anion-doped polar o-HfO2 with 3.12% of the anion sites occupied by N and 1.56% of the O sites vacant as charge compensation, zero stress, Hf32O61N2 supercell, homogeneous switching with the polar and spacer layers exchanging roles / r2SCAN+rVV10 (remark: another path to the same state is lower) / volume per cation at the transition state 35.26 Å³ / calculated bandgap energy (at the transition state) 3.34 eV
gaseous POCl3⁺, doublet, cation of: phosphoryl chloride / ωB97X-D3(BJ) / r(P-O) 1.573 Å / shortest P–Cl bond length (central atom to ligand) 1.927 Å / longest centre–ligand distance r_max(P–Cl) 1.935 Å / smallest Cl–P–Cl bond angle 110 degrees / largest Cl–P–Cl bond angle 113 degrees / minimum bond angle θ(Cl–P–O) 99 degrees
thermal atomic layer deposition of Ru on Ru(10-15) using CpRu(CO)2Et and H2O, doses: 10 Pa for 2 s then 100 Pa for 10 s, with 5 s purges / a mean-field microkinetic model on optB88-vdW//rev-vdW-DF2 (worse than guessing on published processes) (remark: this model missed its lab check; every site acts as a step edge in the model; the precursor already loosens a ligand as it lands; the model has no sink for the precursor's carbon, so any that stays limits growth; self-limited growth) / net Ru GPC at 200 °C 0.56 atoms/nm² / net Ru GPC at 300 °C 3.1 atoms/nm² / net Ru GPC at 400 °C 4.1 atoms/nm²
amorphous InGaZnO4 generated with a cooling rate of 270 K/ps, In atom (bonded to 5 O at 2.03 to 2.20 Å) (the higher in coupling of 2 such), defect-free, melt-quenched sample 3 / r2SCAN with semicore states (remark: such values missed their lab check, which had only other elements; a learned potential made the glass) / C_Q(¹¹⁵In) 237 MHz
single gas-phase pair of neutral Si and Cd atoms, lowest-energy electronic solution found, vs. two non-interacting atoms / scalar-relativistic LDA (remark: not checked against measurements) / two-body interaction energy at 1.1 Å separation 66.07 eV / two-body interaction energy at 1.2 Å separation 42.47 eV / two-body interaction energy at 1.3 Å separation 27.68 eV / two-body interaction energy at 1.4 Å separation 18.09 eV / two-body interaction energy at 1.5 Å separation 11.69 eV / two-body interaction energy at 1.6 Å separation 7.333 eV
CC(O)C(O)O* → CCO* + CO2* on Cu(111) / rev-vdW-DF2 (remark: this method missed its lab check) / energy barrier for the surface reaction from the adsorbed initial state 0.09 eV
ZrGe2 [Cmcm, #63], r2SCAN-relaxed structure, c < a < b / PBEsol + Boltzmann transport with a constant mean free path (remark: the same calculation in r2SCAN missed its lab check; so anisotropic that a polycrystal's value can lie far from the mean) / Hall carrier density at 295 K from the absolute value of the average Hall coefficient 0.306 ×10²² cm⁻³ / μH(295 K) per nm of mean free path 8.24 cm2/V·s
α-cristobalite SiO2(101) slab bearing 4.9 single silanols (≡Si-OH) per square nanometer of surface, band of the Si-O stretch of OH bonded to Hf and Si (mixed with the motion of the slab's own bonds; one mode per cell) at the reacting site before the step O-HfCl3* + N2H4 → O-HfCl2(NHNH2)* + HCl (earlier: HfCl4 binds at O-H and loses Cl as HCl), A_cell = 1.6 nm² / rev-vdW-DF2 (remark: such values missed their lab check in r2SCAN+rVV10; less sure, as it couples to atoms that were held) / harmonic frequency ω 801 1/cm
amorphous oxide of In and Ga in the atomic ratio 1:2, O atom (bonded to 3 Ga at 1.88 to 1.96 Å), defect-free, melt-quenched sample 1 / HSE06 on r2SCAN geometries (remark: such values missed their lab check; a learned potential made the glass) / NQCC C_Q for ¹⁷O 6.32 MHz
slab model of the tetragonal Hf0.5Zr0.5O2 (100) surface (P42/nmc, free-standing, 8 cation layers), indices based on a 3.6 × 3.6 × 5.2 Å unit cell, alternating Hf/Zr layers, 3 NH substituted for O per 37 Å² on each side / r2SCAN+rVV10 (remark: not checked against measurements; it may have no barrier to the lower form; only metastable) / relative change in interlayer spacing from the bulk value for cation layers 1 and 2 (layer 1 at the surface, mean of the two faces) -14.9 % / relative change in interlayer spacing from the bulk value for cation layers 2 and 3 (layer 1 at the surface, mean of the two faces) 5.2 % / relative change in interlayer spacing from the bulk value for cation layers 3 and 4 (layer 1 at the surface, mean of the two faces) 0.4 % / relative change in interlayer spacing from the bulk value for cation layers 4 and 5 (layer 1 at the surface, mean of the two faces) -0.3 %
amorphous InGaZnO_x (In/Ga/Zn molar ratio 3/1/2), O atom (bonded to 2 In and 1 Zn at 1.92 to 2.10 Å), defect-free, melt-quenched sample 1 / LAK on r2SCAN geometries (remark: such values missed their lab check; a learned potential made the glass) / NQCC C_Q for ¹⁷O 3.65 MHz
YAl3N4 [Cm], Ru on Al's site, an ordered alloy, on the 2a site with 4 N neighbours at a mean 1.95 Å / HSE06 / nearest-neighbor Ru-N distance (charge state +3) 1.84 Å / off-center displacement of Ru (charge state +3) 0.16 Å / nearest-neighbor Ru-N distance (charge state +2) 1.89 Å / off-center displacement of Ru (charge state +2) 0.20 Å / nearest-neighbor Ru-N distance (charge state +1) 1.93 Å / off-center displacement of Ru (charge state +1) 0.17 Å